First-principles data

intermetallic Pd₃AuCu₄Sn₄ (space group I4mm) / DFT (r2SCAN) / PdCuSn–AuCuSn mixing energy (P4/nmm endmembers as reference): 5.060 meV per atom